DFT results

[r2SCAN+rVV10] Zn2Sn2SbP3 (110) surface (space group C2) (remark: may be polar): specific surface energy = 0.84 J/m^2
[r2SCAN+rVV10] CuBe2GaSe4 (space group I-4), (110) surface: specific surface energy = 1.04 J/m^2
[r2SCAN] SrPd2Zn2 (space group I4/mmm), (114) surface: specific surface energy = 0.91 J/m^2
[r2SCAN] ErAgPb (11-22) surface (space group P-62m): specific surface energy = 1.06 J/m^2